DFT results

LaZrN2 in R-3m by r2SCAN meta-GGA → formation energy per atom -1.76 eV per atom
Li2BaGeS4 in I-42m by r2SCAN+rVV10 → formation energy per atom -1.47 eV per atom
Zn2ThSi4O12 in P4/nbm by r2SCAN meta-GGA → formation energy per atom -2.88 eV per atom
beryllium orthosilicate (Be₂SiO₄) in I4̄2d, no. 122 by r2SCAN meta-GGA → formation energy per atom -2.94 eV per atom [experiment: Be2SiO4 (phenacite, R-3): formation enthalpy = -2149.3 kJ/mol (298 K)]
MgAl₆SiC₄O₄ in P3m1, no. 156 by r2SCAN meta-GGA → formation energy per atom -1.49 eV per atom
diiron phosphide (Fe₂P) in P6̄2m, no. 189 by r2SCAN meta-GGA → formation energy per atom -0.31 eV per atom [experiment: formation enthalpy = -39 kcal/mol (298 K)]
BiSbCl₆ in P3, no. 143 by HSE06+D3 → formation energy per atom -1.04 eV per atom
AuHg in P3̄m1, no. 164 by r2SCAN+rVV10 → formation energy per atom 0.08 eV per atom
W₂MoC₃ in P6̄2m, no. 189 by r2SCAN meta-GGA → formation energy per atom -0.17 eV per atom
CaGaI₃ in Cmcm, no. 63 by r2SCAN+rVV10 → formation energy per atom -1.20 eV per atom
TlCuO in I4̄m2, no. 119 by r2SCAN+rVV10 → formation energy per atom -0.58 eV per atom
LiSiBO₄ in C222₁, no. 20 by r2SCAN meta-GGA → formation energy per atom -2.77 eV per atom
Ca₂SbBr in I4₁/amd, no. 141 by r2SCAN meta-GGA → formation energy per atom -1.65 eV per atom
LuTiRu2 in Fm-3m by DFT (PBE) → formation energy per atom -0.49 eV per atom
Y₃Ni₄Si₄ in I4/mmm, no. 139 by r2SCAN meta-GGA → formation energy per atom -0.82 eV per atom
Hg5In5As6Se4 in P-4m2 by DFT (PBE) → formation energy per atom -0.18 eV per atom